DFT results

hexagonal Au1 C2 Cr4 Ga1 (space group P-6m2)
functional: DFT-r2SCAN
volume per atom: 12.2 A^3/atom

tetragonal Ba2 Ga3 Ge4 Zn1 (space group P-4m2)
functional: DFT-r2SCAN
shear modulus μ: 31.4 GPa
E: 79.7 GPa
Poisson coefficient: 0.27
crystal density: 6.17 g/cc
bulk modulus (K): 57.2 GPa
universal anisotropy index A^U: 0.88

RbHSeO4 (space group P212121)
functional: DFT-r2SCAN
occupation n_2p per O atom: 4.9
centre of gravity of the occupied O 2p states with respect to the top of the valence band: -1.88 eV

orthorhombic Mg1 Y1 Zn3 (space group Cmcm)
functional: DFT-r2SCAN
plasma energy ħω_p: 4.43 eV
root mean square (RMS) electron velocity on the Fermi surface: 5.68 ×10⁵ m/s
λ × ρ0: 15.3 ×10⁻¹⁶ Ω m²
lowest plasma frequency ωp: 2.32 eV
Drude plasma energy (maximum over directions): 5.83 eV
product of bulk resistivity and mean free path (ρ0λ) along the optimal axis: 9.46 ×10⁻¹⁶ Ω m²

monoclinic F5 K1 Li1 Tm1 (space group P2_1/c)
functional: DFT-r2SCAN
B/G: 1.98
speed of longitudinal sound waves: 4.55 km s⁻¹
transverse elastic wave velocity vt: 2.50 km s⁻¹
vm: 2.78 km s⁻¹
Debye temp.: 352 K
minimum lattice thermal conductivity: 0.96 W/(m K)

monoclinic Br5 Li1 Np1 Tl1 (space group C2/c)
functional: r2SCAN+rVV10
E_f: -1.58 eV atom⁻¹

orthorhombic La1 Pt4 Y2 (space group Immm)
functional: DFT-r2SCAN
volume per atom: 22.5 A^3/atom

K3Ce(PO4)2 (space group P21/m)
functional: r2SCAN+U
shear modulus μ: 26.7 GPa
E: 69.1 GPa
Poisson coefficient: 0.30
crystal density: 3.66 g/cc
bulk modulus (K): 55.1 GPa
universal anisotropy index A^U: 0.81

tetragonal Ag1 Ge2 Zr2 (space group P4/mbm)
functional: DFT-r2SCAN
average Bader charge of Zr: 1.44 e
average Bader charge of Ag: -0.57 e
average Bader charge of Ge: -1.15 e

TiVRh (space group Cmmm)
functional: DFT-r2SCAN
B0: 171 GPa

Ti2MnIr2AuGa2 (space group Pmm2), 193Ir Mössbauer spectrum
functional: DFT-r2SCAN
mean isomer shift δ with respect to metallic iridium: 0.26 mm/s

monoclinic Cu1 Nb1 O8 P2 (space group P2_1/m)
functional: DFT-r2SCAN
stiffness coefficient c44: 32.0 GPa
stiffness coefficient c55: 31.4 GPa
stiffness coefficient c66: 16.3 GPa
stiffness coefficient c15: -4.7 GPa
stiffness coefficient c25: -7.6 GPa
stiffness coefficient c35: 11.9 GPa

triclinic C24H18Cl4N2O8 (space group P-1)
functional: r2SCAN+rVV10
occupation n_2p per C atom: 2.5
centre of gravity of the occupied C 2p states with respect to the top of the valence band: -6.07 eV
occupation n_1s per H atom: 0.6
centre of gravity of the occupied H 1s states with respect to the top of the valence band: -6.83 eV
occupation n_2p per O atom: 4.6
centre of gravity of the occupied O 2p states with respect to the top of the valence band: -4.52 eV

HgZnS2 (space group Pmc21)
functional: r2SCAN shifted to the HSE06 gap
calculated energy difference ΔE (absorption onset minus band gap): 0.11 eV
E_onset (direct absorption, α = 10/μm): 3.05 eV
direct absorption coefficient at 589 nm: 5.1 per μm
ideal solar cell efficiency η (thickness L = 0.5 μm, direct absorption): 27.3 %

monoclinic Al1 Ba2 In2 (space group C2/m)
functional: DFT-r2SCAN
occupation n_5p per Ba atom: 6.0
centre of gravity of the occupied Ba 5p states with respect to the Fermi energy: -14.05 eV
occupation n_5s per In atom: 1.4
centre of gravity of the occupied In 5s states with respect to the Fermi energy: -5.14 eV
occupation n_5p per In atom: 2.6
centre of gravity of the occupied In 5p states with respect to the Fermi energy: -1.55 eV

trigonal Ce1 Mg1 O6 Te1 (space group P-31c)
functional: DFT-r2SCAN
shortest Te–O bond length: 1.93 Å
shortest Mg–O bond length: 2.07 Å
shortest Ce–O bond length: 2.28 Å

orthorhombic Au4 La2 Pt3 (space group Fmmm)
functional: DFT-r2SCAN
total DOS at the Fermi energy calculated with SOC: 0.40 per eV per atom

tetragonal Cu2 Rh1 Y1 (space group I4/mmm)
functional: DFT-r2SCAN
real part of the dielectric function at 633 nm: 4.8
imaginary part of the dielectric constant at a wavelength of 633 nm: 27

tetragonal Ge1 Mn1 Te4 Tl2 (space group I-42m)
functional: r2SCAN + spin-orbit coupling
MCA constant: 0.051 MJ/m³
magnetocrystalline anisotropy energy: 0.080 meV per magnetic atom

hexagonal Al1 Cu1 Hf1 (space group P-62m)
functional: DFT-r2SCAN
ε″ (interband, 3 eV): 13
ε″ (interband, 5 eV): 9.2

cubic C4 Hf1 Nb3 (space group Pm-3m)
functional: DFT-r2SCAN
ε″ (interband, 0.5 eV): 37
ε″ (interband, 0.75 eV): 15
ε″ (interband, 1 eV): 12
ε″ (interband, 1.25 eV): 9.1
ε″ (interband, 1.5 eV): 8.5
ε″ (interband, 2 eV): 8.9

Tl3Ca2TaS6 (space group C2/m)
functional: r2SCAN+rVV10
effective mass of electrons: 0.99 mₑ

La4ZnAl (space group C2/m)
functional: DFT-r2SCAN
plasma energy ħω_p: 3.58 eV
root mean square (RMS) electron velocity on the Fermi surface: 4.52 ×10⁵ m/s
λ × ρ0: 18.4 ×10⁻¹⁶ Ω m²
lowest plasma frequency ωp: 3.00 eV
Drude plasma energy (maximum over directions): 3.89 eV
product of bulk resistivity and mean free path (ρ0λ) along the optimal axis: 15.7 ×10⁻¹⁶ Ω m²

orthorhombic Fr1 Pd2 Sb1 (space group Pmmn)
functional: r2SCAN+rVV10
real part of the dielectric function at 633 nm: 2.3
imaginary part of the dielectric constant at a wavelength of 633 nm: 5.1